{"compound": "Mg4Ta3W2Au5", "space_group": "P4/mmm", "method": "DFT-r2SCAN", "net magnetic moment [μB per atom]": 0.00}
{"compound": "NbB2", "space_group": "I41/amd", "method": "DFT-r2SCAN", "net magnetic moment [μB per atom]": 0.00}
{"compound": "pyrite-type magnesium ditelluride", "method": "r2SCAN+rVV10", "net magnetic moment [μB per atom]": 0.00}
{"compound": "Mg2HfZr3N6", "space_group": "P3m1", "method": "DFT-r2SCAN", "net magnetic moment [μB per atom]": 0.00}
{"compound": "InAs", "space_group": "P42/mnm", "method": "r2SCAN+rVV10", "net magnetic moment [μB per atom]": 0.00}
{"compound": "Zr₅N₄", "space_group": "P3̄m1", "method": "r2SCAN+D4", "net magnetic moment [μB per atom]": 0.00}
{"compound": "Dy₆ErS₈", "space_group": "Fm3̄m", "method": "DFT-r2SCAN", "remark": "4f moments left out", "net magnetic moment [μB per atom]": 0.00}
{"compound": "Cu₂TiO₄", "space_group": "I4₁/amd", "method": "r2SCAN+U", "net magnetic moment [μB per atom]": 0.00}